First-principles data

We ran r2SCAN meta-GGA on monoclinic TlGa2I3 [P2_1/m] and found that its electronic permittivity by r2SCAN is 7.73. When monoclinic Na3LiBe2F8 [C2/c] is calculated with DFT (PBEsol), the bulk modulus is 47 GPa. When trigonal SnGe2O6 [P-31m] is calculated with TASK, the calculated band gap is 3.23 eV. When MoB-type WB is calculated with DFT (PBEsol), the density is 15.76 g/cm³, the energy above competing phases is -81 meV/atom and the states at Fermi level is 0.30 per eV per atom. In the lab, it shows a density of 16 g/cm³ (α, tetragonal, theoretical density).